Computed values

According to AK13, InGa2Al3As6 [P3m1] (+0.8% uniaxial strain along [11-20]) has a calculated bandgap energy of 1.39 eV.